First-principles data

PBEsol predicts that Au2CuIn (I-4m2) has a heat of formation of -0.11 eV/atom.